First-principles data

Task: estimate the DFT-r2SCAN result for chalcopyrite ZnSiAs2 (I-42d) (remark: without LO-TO splitting).
Answer: maximum zone-center phonon frequency (no LO-TO splitting) 396 cm⁻¹

Task: estimate the r2SCAN+rVV10 result for Ca₈Bi₃Sb₃ (C2, no. 5) (remark: without LO-TO splitting).
Answer: maximum zone-center phonon frequency (no LO-TO splitting) 194 cm⁻¹

Q: What does r2SCAN+rVV10 give for C₂₀H₁₈F₄N₂NiO₆ (P-1, no. 2) (remark: without LO-TO splitting)?
A: The maximum zone-center phonon frequency (no LO-TO splitting) is 3237 cm⁻¹.

Q: What does r2SCAN+U+rVV10 give for NH4MnPO4·H2O (Pnma) (remark: has imaginary modes; without LO-TO splitting)?
A: The maximum zone-center phonon frequency (no LO-TO splitting) is 3568 cm⁻¹.

Task: estimate the r2SCAN+rVV10 result for AgC₂N₃ (Pnma, no. 62) (remark: has imaginary modes; without LO-TO splitting).
Answer: maximum zone-center phonon frequency (no LO-TO splitting) 2347 cm⁻¹

Task: estimate the DFT-r2SCAN result for AgCrHfS₄ (Cm, no. 8) (remark: without LO-TO splitting).
Answer: maximum zone-center phonon frequency (no LO-TO splitting) 357 cm⁻¹

Q: What does DFT-r2SCAN give for Al2AsP (I-42d) (remark: without LO-TO splitting)?
A: The maximum zone-center phonon frequency (no LO-TO splitting) is 426 cm⁻¹.

Task: estimate the DFT-r2SCAN result for Zn₃MnSe₄ (P-43m, no. 215) (remark: without LO-TO splitting).
Answer: maximum zone-center phonon frequency (no LO-TO splitting) 227 cm⁻¹

Task: estimate the r2SCAN+U result for Ag₂MnF₆ (P4₂/mnm, no. 136) (remark: has imaginary modes; without LO-TO splitting).
Answer: maximum zone-center phonon frequency (no LO-TO splitting) 614 cm⁻¹

Task: estimate the DFT-r2SCAN result for ZnCo₂Se₄ (Fd-3m, no. 227) (remark: without LO-TO splitting).
Answer: maximum zone-center phonon frequency (no LO-TO splitting) 303 cm⁻¹

Task: estimate the r2SCAN+rVV10 result for Mn₃PS₈ (R-3m, no. 166) (remark: without LO-TO splitting).
Answer: maximum zone-center phonon frequency (no LO-TO splitting) 427 cm⁻¹

Task: estimate the r2SCAN+rVV10 result for Ag2Al2TeSe3 (C2) (remark: without LO-TO splitting).
Answer: maximum zone-center phonon frequency (no LO-TO splitting) 358 cm⁻¹